formula, symmetry, system, method, remark, result
hydroxylated (001) face of anatase-phase TiO2 bearing 4.7 terminal OH groups per square nanometer, -, "surface Ti atom (bonded to 5 O, and to O of the adsorbate; 1.5 Å below the adsorbate-free surface's top heavy atom) beside the adsorbed product of the step O-Ti(OtBu)3* + H2O → O-Ti(OH)(OtBu)2* + tBuOH (earlier: Ti(OtBu)4 binds at O-H and loses OtBu as tBuOH), adsorption density 0.78 nm⁻²", HSE06 ΔSCF on r2SCAN+rVV10 geometries, "its lab check passed, but had no case like this; the real surface's full reconstruction is left out; the product may have lower forms; less sure for a transition metal in a compound", core-level Ti 2p3/2 binding-energy shift (relative to the substrate's own line) -0.13 eV
amorphous gallium zinc oxide with an atomic Ga:Zn ratio of 1:2, -, "O atom (bonded to 2 Ga and 2 Zn at 1.89 to 2.07 Å), quenched structure 5, no defects", r2SCAN with semicore states, such values missed their lab check; a learned potential made the glass, quadrupole coupling C_Q of ¹⁷O 2.46 MHz
sinoite (Si2N2O), -, "bismuth substitutional on silicon, total magnetic moment 0 μB for q = +1 and 1 μB for q = 0", HISS, this method missed its lab check, transition level above valence band (+1/0) 2.49 eV; transition level below conduction band (+1/0) 4.94 eV
surface dissociation step Al(C2H5)2F* + * → Al(C2H5)2* + F* on Al/Ru-terminated RuAl(110), -, -, rev-vdW-DF2, this method puts whole depositions too far uphill, reaction energy (each species adsorbed separately) 0.58 eV
SiC, "P6_3mc, hexagonal", "boron on the silicon sublattice at the Si core of a vacancy-type Frank partial, 4H polytype, b = 1/4[0001], ξ along ⟨11-20⟩, faulted (0001) plane, lowest-energy core among those searched, 12.3 Å line length per defect", dielectric-dependent r2SCAN hybrid on r2SCAN geometries, the same calculation in r2SCAN missed its lab check in Si, "binding energy to the dislocation (positive if they attract, Fermi level at mid-gap, charge +1 at the core and -1 in the bulk) 1.28 eV"
zinc-blende GaSb, F-43m, Gd on Ga's site, HSE06, -, "distance from the Gd atom to its nearest neighbour, Sb (charge 0) 2.94 Å; displacement of the Gd atom from the lattice site (charge 0) 2.22 Å"
amorphous In-Ga-Zn oxide (In:Ga:Zn = 10:1:1), -, "O atom (bonded to 2 In and 1 Ga; 2.87 Å from the defect) at interstitial H (charge -1; as H on metal; nearest metals In at 1.9 Å, In at 2.2 Å, Ga at 2.9 Å, Zn at 2.9 Å and In at 3.1 Å)", r²SCAN, "not checked against measurements; a learned potential made the glass; usually not the lowest form at this charge; without the cell's charged background, about 0.2 eV higher per unit of positive charge; with the core hole its sign may differ", initial-state O 1s binding-energy shift (relative to its element's mean in the defect-free film) 0.10 eV; initial-state O 1s binding-energy shift (relative to the same atom without the defect) 0.04 eV
baddeleyite-type HfO2, -, "hydrogen at an interstitial site adjacent to a tantalum substitutional on hafnium, charge -1, C1 symmetry, local vibrational mode: the highest of 3, mainly a stretch of Ta-H", r²SCAN, -, share of the mode's kinetic energy (on the defect's H) 0.99